Calculated properties

| crystal | space group | case | theory | remark | result |
|---|---|---|---|---|---|
| monoclinic ordered Sc0.125Al0.875N | Cm | interstitial Li (Li_i), an ordered alloy | DD-RSH-CAM | a lower state may be missing; the carriers may be the host's own; this method missed its lab check on levels | emission linewidth at room temperature for hole capture by the 0 charge state 0.71 eV |
| O2 adsorbed on α-cristobalite SiO2(101) with 4.9 OCH3 per nm² | - | coverage 0.61 per nm², reacted: O2H (with H from the surface, on C) | r2SCAN+rVV10 | not checked against measurements; other products may be lower | ΔE_ads, reactive, from the gas phase (exothermic < 0) -1.23 eV |
| free-standing slab model of the (011) surface of polar orthorhombic Pmn2_1 HfO2 containing 5 cation layers | - | indexed on a 3.4 × 5.1 × 3.8 Å cell, with 1 HF taken up on each face per 43 Å² cell, faces named by its polarization as cut | r2SCAN+rVV10 | not checked against measurements; the film left that phase as it relaxed, and what it became depends on the search | mean bond length of F bound to 1 cation (at the polarization's negative face) 1.93 Å; mean Bader charge of F bound to 1 cation (at the polarization's negative face) -0.71 e; mean bond distance from O to its 3 nearest-neighbor cations at the surface the polarization points away from 2.12 angstrom; Bader charge averaged over O atoms bound to 3 cations on the face with negative polarization charge -1.32 e; mean bond distance from O to its 4 nearest-neighbor cations at the surface the polarization points away from 2.18 angstrom; Bader charge averaged over O atoms bound to 4 cations on the face with negative polarization charge -1.35 e |
| gaseous AlCl(OH) | - | name: chloro(hydroxo)aluminium | G0W0@ωB97X-D3(BJ)//ωB97X-D3(BJ) | not checked against measurements | ionization energy of occupied level 7, counted from the highest, degenerate levels grouped 13.8 eV; ionization energy of occupied level 8, counted from the highest, degenerate levels grouped 14.3 eV; ionization energy of occupied level 9, counted from the highest, degenerate levels grouped 17.7 eV; ionization energy of occupied level 10, counted from the highest, degenerate levels grouped 24.9 eV; ionization energy of occupied level 11, counted from the highest, degenerate levels grouped 30.9 eV |
| N diffusion along the Σ3 (112)[1-10] symmetric tilt grain boundary in fcc Cu | - | - | DFT-r2SCAN | this method missed its lab check | N interstitial migration barrier along [1-10] 0.34 eV |
| a-In–Ga–Zn–O with cation ratio In:Ga:Zn = 1:3:2 | - | O atom (bonded to 2 Ga and 1 Zn; 3.46 Å from the defect) at an O vacancy with one H 3.8 Å away (charge -1; as H on metal; the missing O was bonded to 3 Ga; the metals nearest to the vacant site are Ga at 1.4 Å, In at 2.1 Å, Zn at 2.4 Å, Ga at 3.3 Å and Ga at 3.4 Å) | LAK on r2SCAN geometries | such values missed their lab check; a learned potential made the glass; metals trap two of the electrons, and in HSE06 such forms are almost never as stable as charge +1 | nuclear quadrupole coupling constant C_Q of ¹⁷O 5.14 MHz |
| Si(111), with one H on each top Si atom | - | etch step (*Si)SiI3 + I(g) → *Si• + SiI4(g) (I• breaking the last Si-Si back bond; once the site has reacted with 2 HI), 1.15 nm² cell | RPBE//r2SCAN+rVV10 | not checked against measurements; other bonds change too; the path was followed in a higher electronic state; without the halogen atom's spin-orbit coupling | reaction energy before product desorption, relative to the separated reactants -2.21 eV |
| Zn vacancy with added H near the interface of amorphous Al2O3 on ZnO(11-20) | - | 2.3 Å into the ZnO from interface 1 | DFT-HSE06 | one site in one model | net spin moment of the cell at charge +1 0.00 Bohr magnetons; nearest-neighbour distance of the H atom (H–O), q = +1 0.971 angstrom; q_IAO(H), charge state +1 0.40 e |
| amorphous In-Ga-Zn oxide (In:Ga:Zn = 3:1:1) | - | O atom (bonded to 2 In and 1 Ga; 3.75 Å from the defect) at an O vacancy (charge 0; the missing O was bonded to 2 In and 2 Zn; nearest metals Zn at 1.6 Å, Zn at 1.8 Å, In at 1.8 Å, In at 2.5 Å and Zn at 3.7 Å) | HSE06 on r2SCAN geometries | such values missed their lab check; a learned potential made the glass | nuclear quadrupole coupling constant C_Q of ¹⁷O 5.01 MHz |
| clean (10-10)-oriented InN surface | - | reaction Mg(C5H5)2(g) → MgC5H5* + C5H5* (dissociative adsorption; MgC5H5 goes to the N atom and C5H5 to the In atom) at two bonded surface atoms (bare In and bare N), 1.61 nm² cell | r2SCAN+rVV10 | this method missed its lab check on barriers; a higher saddle may lie on the way; the saddle covers only a later part of the step; the saddle covers only part of the step; the saddle may be that of another motion | backward barrier from an intermediate 0.11 eV |
| amorphous InGaZnO4 | - | reaction Zn-O + H2 → Zn-H + H-O of one molecule with one Zn-O bond, mean over 3 typical bonds | PBE0-D3(BJ) on r2SCAN+rVV10 geometries | the same calculation in r2SCAN+rVV10 missed its lab check on reaction energies; a learned potential made the glass; the search is unsure in glasses with a metal; reducing the cations instead may be far more favourable | overall reaction energy from the free gas molecule and guest-free glass to the product (negative if downhill) 1.17 eV |
| monoclinic ZrO2 | - | Al–Al defect pair (Al_Zr–Al_Zr), charge -1, spin 1/2, about C1 symmetry, nucleus: Zr with 7 O at 2.09 to 2.25 Å, 3.42 Å from the atom with the most spin | PBEsol on HSE06 geometries | this charge is never the stable one; the isotropic part lacks core polarization | axial hyperfine parameter b of ⁹¹Zr (defined by A∥ = a + 2b) -0.21 MHz |
| amorphous silicon oxycarbide with 9% C and no H (modelled as Si42C10O64) | - | reaction Si-C + CH3OH → Si-OCH3 + H-C of one molecule with one Si-C bond, at one 1.95 Å bond picked as typical, with the attacked Si bonded to 2 O and 2 C, and the leaving C to 4 Si at angles of 96°, 103° and 127° to the bond, at the transition state | r2SCAN+rVV10 | the glass is a bond-switching model | QTAIM charge of the attacked Si center 3.07 e; Bader charge q(C) of the leaving atom -2.44 e; net Bader charge on the reacting molecule's O -1.34 e; Bader charge of the transferred hydrogen 0.49 e |
| homogeneous gas-phase protolytic reaction between Sn(CH3)Cl3 and HCl producing SnCl4 and CH4 | - | - | r2SCAN-D4//ωB97X-D3(BJ) | - | heat of reaction ΔH at 298 K -72.8 kJ/mol |
| fluorine-terminated α-phase Al2O3(0001), terminal F 5.1 nm⁻², bridging F 5.1 nm⁻² | - | etch step *AlF2 + *O + HF(g) + H2O(g) → *AlF2-F + *O-H + H2O(g) (HF splitting its H-F bond over AlF2 and O, with H2O as the proton's relay), 1.37 nm² cell | rev-vdW-DF2//r2SCAN+rVV10 | not checked against measurements; a barrierless path may exist; a better way to the gas may need less; a higher saddle may lie on the way; no saddle was found; other bonds change too; the product isn't quite the equation's | reaction barrier relative to the initial structure of the pathway 1.75 eV |
| ordered Hf0.5Zr0.5O2 | P-1 | interstitial Mn (Mn_i), an ordered alloy | r2SCAN with HSE06 band edges | a lower state may be missing; a charge may not be stable; the carriers may be the host's own | lowest stable defect charge state -2 e |
| SiMe4 adsorbed on GaN(0001), with NH2 on three in four of the top Ga atoms and NH3 on the rest | - | coverage 0.95 per nm², intact | ωB97M-V//r2SCAN+rVV10 | not checked against measurements; the slab has an unscreened polarization field | E_slab+ads − E_slab − E_ads,free -0.38 eV |
| β-Si3N4(0001) covered with NH2 (6.0 nm⁻²) and NH (6.0 nm⁻²) | - | band of the scissor of NH2 bonded to Hf (mixed with the scissor of NH2 bonded to Hf and Si; 3 modes per cell) at the reacting site before the step N-H* + N-Hf(NH2)3* → (N)2Hf(NH2)2* + NH3 (earlier: HfCl4 binds at N-H and loses Cl as HCl, then NH3 replaces the grafted group's Cl with NH2, releasing HCl (three times)), 1.5 nm² cell | r2SCAN+rVV10 | not checked against measurements | IR intensity per cell from the dynamic dipole normal to the surface 39 km/mol |
| the aqueous cleavage of the Si-Ge bond of SiH(GeH3)(OH)-GeH3 (a cluster model of SiGe) by water (helped by NH3) | - | 3 further explicit waters, etchant at 1 mol/L, associative path | ωB97M-V/SMD//B3LYP-D4 | this method missed its lab check; ωB97M-V's barriers for Ge and SiGe are far above those from measured etch rates | gas-phase electronic energy term in the Gibbs free energy barrier ΔG‡ at 25 °C -5.5 kJ/mol; continuum solvation correction ΔΔG_solv to the free-energy barrier at 25 °C 0.1 kJ/mol; contribution of the zero-point energy change to the free energy of activation at 25 °C -0.1 kJ/mol; thermal enthalpy contribution to ΔG‡ at 25 °C -1.4 kJ/mol; -TΔS term in the Gibbs free energy barrier at 25 °C 56.6 kJ/mol |
| isolated Hf adatom at the A step of stepped Re(0001) (square microfacet) | - | - | transition-state theory on r2SCAN+rVV10 | this method missed its lab check on barriers; the prefactor is assumed, and may be tenfold off | exchange rate per path for step descent at 25 °C 0.055 s⁻¹; exchange rate per path for step descent at 100 °C 27 s⁻¹; exchange rate per path for step descent at 250 °C 32000 s⁻¹; exchange rate per path for step descent at 400 °C 1.6e+06 s⁻¹ |
| amorphous In-Ga oxide (In:Ga = 1:1) | - | In atom (bonded to 5 O; to 6 O without the defect; 2.31 Å from the defect) at an O vacancy holding one H (charge +1; as H on metal; the missing O was bonded to 1 In and 2 Ga; nearest metals Ga at 1.9 Å, In at 2.3 Å, Ga at 2.8 Å, In at 3.5 Å and In at 3.6 Å) | HSE06 on r2SCAN geometries | such values missed their lab check, which had only other elements; a learned potential made the glass | ¹¹⁵In nuclear quadrupole coupling constant (C_Q) 376 MHz |
| rutile TiO2 | P4_2/mnm | Ti-site Au (Au_Ti), net spin 1 μB at charge 0 and 0 μB at charge -1, in a metastable form at charge 0 and -1 | DFT-r2SCAN | one charge is never the lowest (negative U); depends on the cell's size; a lower state was found; such values missed their lab check | Franck–Condon energy E_FC in final charge state 0, from the ground-state geometry of initial charge state -1 0.90 eV; HR factor, q = 0, starting at the q = -1 geometry 23; ħΩ (charge 0, 0/-1 configuration coordinate) 32 meV; Franck–Condon energy E_FC in final charge state -1, from the ground-state geometry of initial charge state 0 0.85 eV; HR factor, q = -1, starting at the q = 0 geometry 20; ħΩ (charge -1, 0/-1 configuration coordinate) 35 meV |
| Ta(110) with 7.3 F per nm² on its terrace | - | etch step *TaF3 + *F → TaF4(g) (the Ta is an adatom, and takes F from the terrace), 1.23 nm² cell | RPBE//r2SCAN+rVV10 | not checked against measurements; the open-shell product is less sure | overall activation barrier including product desorption (maximum energy increase from any state to a subsequent one) 1.40 eV |
| gaseous dmap | - | name: 1-dimethylamino-2-propoxyl radical | ωB97M-V//ωB97X-D3(BJ) | not checked against measurements | first adiabatic ionization energy (cation relaxes to a rearranged structure) 4.30 eV |